We ran r2SCAN+rVV10 on the removal of one surface atom as Pd(g) on palladium (111) surface, bare before adsorption, with 3.8 × 10¹⁴ O atoms/cm² adsorbed (0.79 nm² supercell) (remark: not checked against measurements; an upper bound; its electronic state is in doubt; r2SCAN+rVV10's magnetism here may be an artefact) and found that its removal energy (at the easiest site found, with any ligands taken from the surface) is 5.75 eV.